Calculated properties

crystal	space group	case	method	result
Ba2Pd4ScSn3	P-4m2	-	mTASK	electronic density of states near the Fermi level (within about 0.4 eV) 0.537 states/eV per atom
CdInSSb	R3m	-	r2SCAN	cell parameter a 4.436 Å; unit-cell edge length c 21.45 Å
F6Rb3Rh	P-1	titanium on the rhodium site (Ti_Rh), 1 in every 4 substituted	r2SCAN+rVV10	calculated E_LUMO − E_HOMO 0.643 eV
Au2CsO2Rb	Immm	-	r2SCAN+D3(BJ)-ATM	enthalpy of formation -0.9 eV per atom